First-principles data

Formula; Space group; Functional; Result
monoclinic Au6Ge2Bi; C2/m; r2SCAN meta-GGA; "mean Bader basin volume (Au) 21.4 Å³; mean Bader basin volume (Ge) 15.4 Å³; mean Bader basin volume (Bi) 24.3 Å³"
monoclinic SnSr2S4; P21/c; r2SCAN+rVV10; "mean Bader basin volume (Sr) 19.5 Å³; mean Bader basin volume (Sn) 17.5 Å³; mean Bader basin volume (S) 31.4 Å³"
Ba8BiAs3I4; R-3m; r2SCAN+rVV10; "mean Bader basin volume (Ba) 30.9 Å³; mean Bader basin volume (Bi) 58.6 Å³; mean Bader basin volume (As) 49.3 Å³; mean Bader basin volume (I) 56.6 Å³"
NiAu2Bi4; R-3m; r2SCAN+rVV10; "mean Bader basin volume (Ni) 13.9 Å³; mean Bader basin volume (Au) 24.4 Å³; mean Bader basin volume (Bi) 27.6 Å³"
fcc potassium metal; -; r2SCAN meta-GGA; mean Bader basin volume (K) 67.4 Å³
CoRhAl2; P4/mmm; r2SCAN meta-GGA; "mean Bader basin volume (Co) 17.9 Å³; mean Bader basin volume (Rh) 21.2 Å³; mean Bader basin volume (Al) 5.1 Å³"
Ba3Pd7Ga2; R-3m; r2SCAN meta-GGA; "mean Bader basin volume (Ba) 24.2 Å³; mean Bader basin volume (Pd) 21.1 Å³; mean Bader basin volume (Ga) 13.7 Å³"
monoclinic SnCa5S6; C2/m; r2SCAN meta-GGA; "mean Bader basin volume (Ca) 13.4 Å³; mean Bader basin volume (Sn) 22.1 Å³; mean Bader basin volume (S) 32.2 Å³"
triclinic C8H16Cl2N2OPtS; P-1; r2SCAN+rVV10; mean Bader basin volume (Cl) 31.0 Å³
monoclinic C8H10N6O5; P21; r2SCAN+rVV10; "mean Bader basin volume (C) 8.3 Å³; mean Bader basin volume (H) 4.9 Å³; mean Bader basin volume (O) 17.2 Å³; mean Bader basin volume (N) 11.5 Å³"
orthorhombic NH4CdBr3; Pnma; r2SCAN+rVV10; "mean Bader basin volume (N) 15.0 Å³; mean Bader basin volume (H) 3.0 Å³; mean Bader basin volume (Cd) 17.1 Å³; mean Bader basin volume (Br) 35.8 Å³"
tetragonal Al2Y3; I4/mcm; r2SCAN meta-GGA; "mean Bader basin volume (Y) 19.3 Å³; mean Bader basin volume (Al) 37.4 Å³"